First-principles data

Task: estimate the scalar-relativistic CCSD(T) result for a free pair of neutral titanium and tungsten atoms (lowest state found, referenced to the free atoms) (remark: not checked against measurements).
Answer: E$_{int}$ at R = 0.9 Å 211.9 eV

Task: estimate the r2SCAN+rVV10 result for tricarbonyl(trimethylenemethane)ruthenium adsorbed on a full inhibitor layer of butyltrihydroxysilane (bound by Si(nBu)(OH)3 → SiC4H11O3* + ½ H2; 5.6 per nm²) on clean (100) surface of TiN (surface cell area 1.78 nm²) (remark: not checked against measurements; its electronic state is in doubt).
Answer: energy of molecular adsorption, with negative values meaning bound -0.36 eV

Task: estimate the r2SCAN+rVV10 on rev-vdW-DF2 geometries result for W adatom on a free-standing 1H-TaS$_2$ monolayer containing a single top-layer S vacancy (remark: this method missed its lab check; noisy, as this method makes the sheet falsely magnetic).
Answer: E$_{sheet}$ + E$_{free}$ atom − E$_{sheet}$+atom at the most stable site 5.41 eV, saddle-point energy for permeation relative to the free atom -3.41 eV, relative energy of the deepest site (zero: adatom on pristine sheet) -0.10 eV and energy change from an adatom on the pristine sheet to the transition state for crossing the sheet 1.90 eV

Task: estimate the HSE06 on r2SCAN geometries result for a Ga atom (bonded to 4 O at 1.83 to 1.89 Å) (the higher in coupling of 2 such) in In-Ga-Zn oxide (amorphous, 3:1:1 metal atomic ratio) (sample 1, generated by quenching, no defect introduced) (remark: such values missed their lab check; a learned potential made the glass).
Answer: ⁷¹Ga QCC (C_Q) 23.1 MHz

Task: estimate the r2SCAN+rVV10 result for Si(OEt)4 adsorbed on bare Pt(111) (coverage 0.94 per nm², intact).
Answer: length of the shortest adsorbate-to-surface O-Pt bond 2.56 angstrom and maximum change in C–O bond length upon adsorption 0.017 angstrom

Q: What does HSE06 (partly with r2SCAN force constants) + T-matrix and Boltzmann transport give for a Li interstitial defect in cubic diamond (carbon) (N$_{defect}$ = 1e20 cm^-3, charge state -1, free-carrier scattering omitted) (remark: the same calculation in r2SCAN missed its lab check on dopants that give free carriers; from a small supercell, whose images affect the defect strongly)?
A: The κ$_L$ (300 K, massless defect, IFC perturbation only) is 1040 W/m-K.

Q: What does HSE06 on r2SCAN geometries give for silicon carbide in P6$_3$mc, hexagonal (4H, (11$\bar{2}$0)[0001] shear, all other stress components relaxed) (remark: the same calculation in r2SCAN missed its lab check; in r2SCAN an instability sets in before the peak)?
A: The τ$_{ideal}$ (est. at r2SCAN γ$_{peak}$) is 47.4 GPa.

Q: What does r2SCAN + transition-state theory with a kT/h prefactor give for V_O near the interfaces of a HfO$_2$/SiO$_2$ bilayer on Si(001) (0.1 Å into the amorphous SiO2 from interface 3, the second interface of SiO2 with HfO2, total charge +1, reaction: H in the O vacancy → the vacancy + H on a nearby anion) (remark: one path at one site in one model; not checked against measurements)?
A: The log₁₀ of the forward reaction rate (s⁻¹) including zero-point energy at 125 °C is -13.1 and the log₁₀ of the forward reaction rate (s⁻¹) including zero-point energy at 400 °C is -2.2.